Computed values

F at an O vacancy near the interface of Al-doped HfO2/SiO2 on Si(001), 0.5 Å into the amorphous SiO2 from interface 2, the first interface of SiO2 with HfO2 by HSE06 (remark: one site in one model; includes a wider rearrangement of the stack; not checked against measurements) -> E_bind(F) referenced to F interstitial 1.5 Å deep in a-SiO2, EF = EV of Si, positive for binding 1.94 eV